Calculated properties

Al<sub>2</sub>N<sub>5</sub>Sc<sub>3</sub> (space group R-3m), +2% isotropic strain within the (0001) plane / HSE / lowest optical phonon frequency at Γ (imaginary shown as negative) 121.3 cm⁻¹
Sc2Ni3Rh3B4 (space group Cmmm) / AM05 (remark: doubtful: it includes the strain energy of another functional's geometry) / mixing energy relative to ScRh<sub>3</sub>B<sub>2</sub> and ScNi<sub>3</sub>B<sub>2</sub> in the P6/mmm structure 13.35 meV atom⁻¹
CuO<sub>4</sub>Sr<sub>2</sub>Zn (space group P4/mmm), +2% biaxial strain in (001), no Poisson relaxation / HSE / calculated bandgap 0.00 eV
ClF<sub>6</sub>Rb (space group R-3m) / optB88-vdW / elastic constant C<sub>33</sub> 72.56 GPa / elastic constant C<sub>44</sub> 10.16 GPa / ν<sub>H</sub> 0.302 / longitudinal sound velocity v<sub>l</sub> (polycrystalline) 4.331 km s⁻¹ / polycrystalline shear wave velocity 2.309 km s⁻¹ / elastic Debye temperature θ<sub>D</sub> 309.2 K